Computed values

Formula  Symmetry  System  Theory  Remark  Specific surface energy [J m⁻²]
SnTe2 (tin ditelluride)  P-3m1, #164  (12-31)-oriented surface  rev-vdW-DF2  -  0.39
InSc2Ge2(100) slab  P4/mbm, #127  -  r2SCAN meta-GGA  -  0.73
Y3KTe4(01-18) slab  R-3m, #166  -  r2SCAN+rVV10  -  0.44
Zr4Mg3N7(401) slab  C2/m, #12  -  r2SCAN meta-GGA  -  1.35
Ti2Ge3Si(130) slab  C2221, #20  -  r2SCAN meta-GGA  -  1.43
Mo2Zr34O37(001) slab  Amm2, #38  -  r2SCAN meta-GGA  -  1.58
Sn2InCuCo2Ta2Ti(021) slab  Imm2, #44  non-spin-polarized  r2SCAN meta-GGA  may be polar  2.15
HfScHo2B8(10-12) slab  P6/mmm, #191  -  GGA-PBEsol  -  2.89
Li4Ta3Mo4Re3N16  Amm2  (100) surface  GGA-PBEsol  may be polar  2.25
Sc2RbCsO4(103) slab  P4mm, #99  -  r2SCAN+rVV10  -  0.80
HfCuKS3(011) slab  Cmcm, #63  -  r2SCAN+rVV10  -  0.64
K2W3S4  Pm-3m  (221) surface  r2SCAN meta-GGA  -  0.36